Simulation summary

tetragonal NbRu; r2SCAN meta-GGA; magnetic moment 0.00 μB/atom
Mg3Pt2 in P6/mmm, no. 191; r2SCAN+rVV10; magnetic moment 0.00 μB/atom